First-principles data

When an O atom (bonded to 1 Ga and 3 Zn; 3.33 Å from the defect) at interstitial H (charge +1; as a hydroxyl; nearest metals Zn at 2.5 Å, Ga at 2.5 Å, Ga at 2.5 Å, Ga at 2.6 Å and Zn at 2.8 Å) in amorphous gallium-zinc oxide (1:1 Ga:Zn) is calculated with HSE06 on r²SCAN geometries (remark: such values missed their lab check; a learned potential made the glass; includes a lasting rearrangement of the glass), the ¹⁷O quadrupole coupling C_Q (eQV_zz/h) is -3.44 MHz. When an O atom (bonded to 3 In and 1 Ga; 3.69 Å from the defect) at interstitial H (charge -1; as H on metal; nearest metals In at 1.7 Å, Ga at 2.6 Å, In at 2.8 Å, In at 3.0 Å and In at 3.4 Å) in amorphous In-Ga oxide (In:Ga = 2:1) is calculated with LAK on r²SCAN geometries (remark: such values missed their lab check; a learned potential made the glass; usually not the lowest form at this charge; includes a lasting rearrangement of the glass), the ¹⁷O quadrupole coupling C_Q (eQV_zz/h) is -2.66 MHz. We ran DFT (r2SCAN) on an O atom (bonded to 3 Ga at 1.87 to 1.91 Å) in amorphous indium-gallium oxide (1:5 In:Ga) (defect-free, quenched sample 7) (remark: such values missed their lab check; a learned potential made the glass) and found that its ¹⁷O quadrupole coupling C_Q (eQV_zz/h) is 5.05 MHz and its EFG asymmetry parameter η is 0.33. When an O atom (bonded to 2 In and 2 Ga; 3.88 Å from the defect) at interstitial H (charge -1; as a hydroxyl; nearest metals Ga at 2.5 Å, In at 2.7 Å, Ga at 3.1 Å, In at 3.2 Å and Ga at 3.2 Å) in amorphous indium-gallium oxide (1:2 In:Ga) is calculated with DFT (r2SCAN) (remark: such values missed their lab check; a learned potential made the glass; the structure isn't a minimum in HSE06; metals trap two of the electrons, and in HSE06 such forms are almost never as stable as charge +1; includes a lasting rearrangement of the glass), the ¹⁷O quadrupole coupling C_Q (eQV_zz/h) is -2.04 MHz and the EFG asymmetry parameter η is 0.45. We ran HSE06 on r²SCAN geometries on an O atom (bonded to 1 In and 2 Ga at 1.84 to 2.11 Å) in amorphous indium gallium zinc oxide with an atomic ratio of In:Ga:Zn = 1:4:1 (defect-free, quenched sample 4) (remark: such values missed their lab check; a learned potential made the glass) and found that its ¹⁷O quadrupole coupling C_Q (eQV_zz/h) is 6.42 MHz. We ran LAK on r²SCAN geometries on an O atom (bonded to 3 In; 3.79 Å from the defect) at an O vacancy holding one H (charge -1; as H on metal; the missing O was bonded to 3 In; nearest metals In at 1.7 Å, In at 1.9 Å, In at 2.3 Å, Zn at 3.0 Å and In at 3.8 Å) in amorphous indium-zinc oxide (5:1 In:Zn) (remark: such values missed their lab check; a learned potential made the glass; it may ionize in a larger cell; metals trap two of the electrons, and in HSE06 such forms are almost never as stable as charge +1) and found that its ¹⁷O quadrupole coupling C_Q (eQV_zz/h) is 4.05 MHz. We ran LAK on r²SCAN geometries on an O atom (bonded to 1 In and 3 Zn; 3.78 Å from the defect) at an O vacancy (charge 0; the missing O was bonded to 1 In and 3 Zn; nearest metals In at 1.9 Å, Zn at 2.0 Å, Zn at 2.3 Å, Zn at 2.4 Å and In at 2.9 Å) in amorphous indium-zinc oxide (1:1 In:Zn) (remark: such values missed their lab check; a learned potential made the glass; it may ionize in a larger cell) and found that its ¹⁷O quadrupole coupling C_Q (eQV_zz/h) is 1.81 MHz. When an O atom (bonded to 1 In, 1 Ga and 1 Zn; 3.56 Å from the defect) at an O vacancy with one H 2.1 Å away (charge -1; as H on metal; the missing O was bonded to 2 In, 1 Ga and 1 Zn; the metals nearest to the vacant site are In at 1.3 Å, In at 2.1 Å, Ga at 2.3 Å, Zn at 2.7 Å and Ga at 3.4 Å) in InGaZnO4 (amorphous, quench rate = 3 K/ps) is calculated with DFT (r2SCAN) (remark: such values missed their lab check; a learned potential made the glass; metals trap two of the electrons, and in HSE06 such forms are almost never as stable as charge +1), the ¹⁷O quadrupole coupling C_Q (eQV_zz/h) is 5.12 MHz and the EFG asymmetry parameter η is 0.43.